[PBEsol] La2OS2 (space group Ibam) (remark: doubtful): mean electronic dielectric constant ε∞ = 6.682, long-wavelength index of refraction (isotropic average) = 2.585
[r2SCAN] monoclinic SrLaAgS3 (space group C2/m): mean electronic dielectric constant ε∞ = 5.941, long-wavelength index of refraction (isotropic average) = 2.438
[AK13] rhombohedral CaB2SiO6 (space group R-3): mean electronic dielectric constant ε∞ = 2.837, long-wavelength index of refraction (isotropic average) = 1.684, birefringence (ne − no) = -0.107
[r2SCAN] tetragonal La4YLiS8 (space group I-4): mean electronic dielectric constant ε∞ = 6.912, long-wavelength index of refraction (isotropic average) = 2.629, birefringence (ne − no) = 0.043
[SG4] orthorhombic CaMg2CdO4 (space group Cmmm): mean electronic dielectric constant ε∞ = 4.103, long-wavelength index of refraction (isotropic average) = 2.026
[r2SCAN] orthorhombic Cs2H2FCl3 (space group Fmm2), +2.4% uniaxial strain parallel to [100]: mean electronic dielectric constant ε∞ = 2.282, long-wavelength index of refraction (isotropic average) = 1.511
[LDA] CaZnMo2O8 (space group I-4): mean electronic dielectric constant ε∞ = 4.826, long-wavelength index of refraction (isotropic average) = 2.197, birefringence (ne − no) = -0.023
[r2SCAN+D3(BJ)] SrAgO2 (space group C2/m), +2.4% uniaxial strain along [001], other dimensions held (remark: doubtful): mean electronic dielectric constant ε∞ = 9.223, long-wavelength index of refraction (isotropic average) = 3.037
[r2SCAN] monoclinic Cs2KRbAu2P2 (space group Pm) (remark: doubtful): mean electronic dielectric constant ε∞ = 6.111, long-wavelength index of refraction (isotropic average) = 2.472
[r2SCAN] triclinic Zn6Se2TeS3 (space group P1): mean electronic dielectric constant ε∞ = 6.209, long-wavelength index of refraction (isotropic average) = 2.492
[r2SCAN+D3(BJ)-ATM] monoclinic SrCaAl2Si2O8F2 (space group C2): mean electronic dielectric constant ε∞ = 2.791, long-wavelength index of refraction (isotropic average) = 1.671
[r2SCAN+D3(BJ)-ATM] CsAuZnTe2 (space group Cmme): mean electronic dielectric constant ε∞ = 6.016, long-wavelength index of refraction (isotropic average) = 2.453
[r2SCAN] Fr2CsK3Br6 (space group C2/m): mean electronic dielectric constant ε∞ = 2.507, long-wavelength index of refraction (isotropic average) = 1.583
[r2SCAN+D4] SiO2 (space group P6322), +3.38% shear strain between [11-20] and [1-100] (remark: doubtful: the cells may differ in a second way, such as a distortion that only some of them made, so their differences needn't come from the stated change): mean electronic dielectric constant ε∞ = 2.108; vs experimental value: unstrained SiO2 (phase not stated): electronic permittivity = 2.3 (square of refractive index)
[r2SCAN+D3(BJ)] monoclinic Sr3Al2As4 (space group C2/c), ε_biax = -0.75% in the (100) plane: mean electronic dielectric constant ε∞ = 8.000, long-wavelength index of refraction (isotropic average) = 2.829
[PBEsol] monoclinic SnPb3Cl8 (space group Cm): mean electronic dielectric constant ε∞ = 4.579, long-wavelength index of refraction (isotropic average) = 2.140